According to r²SCAN, Zr3CrAl3Ge2 (space group P-62m) has a mean Bader basin volume (Zr) of 15.8 Å³, a mean Bader basin volume (Cr) of 20.6 Å³, a mean Bader basin volume (Al) of 12.4 Å³ and a mean Bader basin volume (Ge) of 26.0 Å³.
At the r2SCAN+rVV10 level, C₃₄H₂₆ (space group P1̄, No. 2) shows a mean Bader basin volume (C) of 11.1 Å³ and a mean Bader basin volume (H) of 6.9 Å³.
According to r2SCAN+rVV10, KNaAs₃ (space group Fmmm, No. 69) has a mean Bader basin volume (K) of 21.3 Å³, a mean Bader basin volume (Na) of 10.6 Å³ and a mean Bader basin volume (As) of 34.3 Å³.
At the r2SCAN+U+rVV10 level, Cs₂Mn₃Cl₈ (space group C2/m, No. 12) shows a mean Bader basin volume (Cs) of 38.1 Å³, a mean Bader basin volume (Mn) of 11.5 Å³ and a mean Bader basin volume (Cl) of 31.6 Å³.
According to r2SCAN+rVV10, Rb₂PbSnBr₆ (space group P2₁/c, No. 14) has a mean Bader basin volume (Rb) of 29.2 Å³, a mean Bader basin volume (Pb) of 25.0 Å³, a mean Bader basin volume (Sn) of 22.9 Å³ and a mean Bader basin volume (Br) of 42.2 Å³.
At the r2SCAN+rVV10 level, Ba₅In₄Te₄Se₇ (space group Imm2, No. 44) shows a mean Bader basin volume (Ba) of 28.2 Å³, a mean Bader basin volume (In) of 22.2 Å³, a mean Bader basin volume (Te) of 46.2 Å³ and a mean Bader basin volume (Se) of 37.5 Å³.
According to r²SCAN, DyCu4Ag (space group F-43m) has a mean Bader basin volume (Dy) of 15.2 Å³, a mean Bader basin volume (Cu) of 13.6 Å³ and a mean Bader basin volume (Ag) of 18.8 Å³.
At the r²SCAN level, Ba₂PdPt₄Ge₃ (space group P4̄m2, No. 115) shows a mean Bader basin volume (Ba) of 23.3 Å³, a mean Bader basin volume (Pd) of 18.7 Å³, a mean Bader basin volume (Pt) of 23.5 Å³ and a mean Bader basin volume (Ge) of 16.5 Å³.
At the r2SCAN+rVV10 level, Tl₅In₂GaSe₈ (space group P4̄2m, No. 111) shows a mean Bader basin volume (Tl) of 26.9 Å³, a mean Bader basin volume (In) of 19.5 Å³, a mean Bader basin volume (Ga) of 14.2 Å³ and a mean Bader basin volume (Se) of 31.5 Å³.
According to r²SCAN, Mg₃Al (space group Pm3̄m, No. 221) has a mean Bader basin volume (Mg) of 9.5 Å³ and a mean Bader basin volume (Al) of 54.1 Å³.
According to r2SCAN+U, Bi₂Cr₃O₈ (space group P6₃mc, No. 186) has a mean Bader basin volume (Bi) of 22.9 Å³, a mean Bader basin volume (Cr) of 7.5 Å³ and a mean Bader basin volume (O) of 13.8 Å³.
At the r²SCAN level, Ba₅Sn₂Bi (space group I4/mcm, No. 140) shows a mean Bader basin volume (Ba) of 35.0 Å³, a mean Bader basin volume (Sn) of 52.0 Å³ and a mean Bader basin volume (Bi) of 65.8 Å³.
At the r²SCAN level, RuRh₃Pt₁₂ (space group P4/mmm, No. 123) shows a mean Bader basin volume (Ru) of 13.1 Å³, a mean Bader basin volume (Rh) of 13.4 Å³ and a mean Bader basin volume (Pt) of 15.5 Å³.
According to r²SCAN, YTaIr (space group Imma) has a mean Bader basin volume (Y) of 14.9 Å³, a mean Bader basin volume (Ta) of 18.7 Å³ and a mean Bader basin volume (Ir) of 25.7 Å³.
According to r²SCAN, Mg₂CoRuGe₂ (space group Ibam, No. 72) has a mean Bader basin volume (Mg) of 6.4 Å³, a mean Bader basin volume (Co) of 14.6 Å³, a mean Bader basin volume (Ru) of 20.1 Å³ and a mean Bader basin volume (Ge) of 25.4 Å³.
At the r2SCAN+rVV10 level, C₆H₃₄B₂₀N₂O₂ (space group P1̄, No. 2) shows a mean Bader basin volume (C) of 9.5 Å³, a mean Bader basin volume (H) of 8.3 Å³, a mean Bader basin volume (B) of 7.1 Å³, a mean Bader basin volume (O) of 17.2 Å³ and a mean Bader basin volume (N) of 14.0 Å³.
According to r²SCAN, WCo₈ (space group I4/mmm, No. 139) has a mean Bader basin volume (W) of 14.0 Å³ and a mean Bader basin volume (Co) of 10.9 Å³.
At the r2SCAN+U level, CuSbTeO₆ (space group P3̄1c, No. 163) shows a mean Bader basin volume (Cu) of 12.5 Å³, a mean Bader basin volume (Sb) of 9.3 Å³, a mean Bader basin volume (Te) of 8.9 Å³ and a mean Bader basin volume (O) of 13.4 Å³.
At the r²SCAN level, BaCo₄Ge₆ (space group I4̄2m, No. 121) shows a mean Bader basin volume (Ba) of 21.0 Å³, a mean Bader basin volume (Co) of 12.6 Å³ and a mean Bader basin volume (Ge) of 17.6 Å³.
At the r²SCAN level, HfNiIr₂ (space group P4/mmm, No. 123) shows a mean Bader basin volume (Hf) of 11.1 Å³, a mean Bader basin volume (Ni) of 11.4 Å³ and a mean Bader basin volume (Ir) of 17.9 Å³.
According to r²SCAN, Cs2CaSnF6 (space group Fm-3m) has a mean Bader basin volume (Cs) of 34.3 Å³, a mean Bader basin volume (Ca) of 11.5 Å³, a mean Bader basin volume (Sn) of 18.7 Å³ and a mean Bader basin volume (F) of 16.6 Å³.
At the r²SCAN level, MgAu2Bi (space group P4/mmm) shows a mean Bader basin volume (Mg) of 5.8 Å³, a mean Bader basin volume (Au) of 26.3 Å³ and a mean Bader basin volume (Bi) of 25.1 Å³.
According to r2SCAN+rVV10, C₁₂H₁₃N₃O₂S (space group P1̄, No. 2) has a mean Bader basin volume (C) of 10.2 Å³, a mean Bader basin volume (H) of 5.8 Å³, a mean Bader basin volume (O) of 17.1 Å³, a mean Bader basin volume (N) of 14.9 Å³ and a mean Bader basin volume (S) of 5.4 Å³.
At the r²SCAN level, SrPtAl₂Ge (space group I4mm, No. 107) shows a mean Bader basin volume (Sr) of 17.9 Å³, a mean Bader basin volume (Pt) of 35.4 Å³, a mean Bader basin volume (Al) of 8.8 Å³ and a mean Bader basin volume (Ge) of 29.8 Å³.
According to r²SCAN, Sc₃Cu₄Ge₂Si₂ (space group Immm, No. 71) has a mean Bader basin volume (Sc) of 11.1 Å³, a mean Bader basin volume (Cu) of 13.8 Å³, a mean Bader basin volume (Ge) of 22.5 Å³ and a mean Bader basin volume (Si) of 17.1 Å³.
At the r2SCAN+U level, Ba₂NdMoO₆ (space group C2/m, No. 12) shows a mean Bader basin volume (Ba) of 23.4 Å³, a mean Bader basin volume (Nd) of 15.8 Å³, a mean Bader basin volume (Mo) of 9.2 Å³ and a mean Bader basin volume (O) of 14.1 Å³.
At the r2SCAN+rVV10 level, Ag₂HgSiSe₄ (space group I4̄2m, No. 121) shows a mean Bader basin volume (Ag) of 23.2 Å³, a mean Bader basin volume (Hg) of 26.9 Å³, a mean Bader basin volume (Si) of 8.9 Å³ and a mean Bader basin volume (Se) of 30.3 Å³.
At the r2SCAN+rVV10 level, K4AgPu3S8 (space group C2/m) shows a mean Bader basin volume (K) of 20.8 Å³, a mean Bader basin volume (Ag) of 20.2 Å³, a mean Bader basin volume (Pu) of 19.4 Å³ and a mean Bader basin volume (S) of 31.2 Å³.
At the r²SCAN level, ScHf2Ga2 (space group P4/mbm) shows a mean Bader basin volume (Sc) of 12.4 Å³, a mean Bader basin volume (Hf) of 18.9 Å³ and a mean Bader basin volume (Ga) of 23.5 Å³.
According to r2SCAN+U, Fr2LiMnO4 (space group Cmc21) has a mean Bader basin volume (Fr) of 37.8 Å³, a mean Bader basin volume (Li) of 3.1 Å³, a mean Bader basin volume (Mn) of 7.8 Å³ and a mean Bader basin volume (O) of 17.6 Å³.
At the r²SCAN level, Li₂Cu₂ZrSe₄ (space group C2/m, No. 12) shows a mean Bader basin volume (Li) of 4.1 Å³, a mean Bader basin volume (Cu) of 13.6 Å³, a mean Bader basin volume (Zr) of 13.4 Å³ and a mean Bader basin volume (Se) of 31.5 Å³.
According to r²SCAN, Sc4CoCu2Al (space group R-3m) has a mean Bader basin volume (Sc) of 11.7 Å³, a mean Bader basin volume (Co) of 23.6 Å³, a mean Bader basin volume (Cu) of 21.8 Å³ and a mean Bader basin volume (Al) of 24.0 Å³.